Computed values

According to TASK, H_i near the interface between amorphous Al2O3 and β-Ga2O3(-201) (0.2 Å into the β-Ga2O3 from interface 1, bonded to 1 O at charge +1, bonded to 3 Al at charge -1) (remark: one site in one model; one charge is only metastable; its depth differs with its charge; the same calculation in HSE06 missed its lab check) has a (+1/0) CTL referenced to the VBM of β-Ga2O3 of 5.71 eV.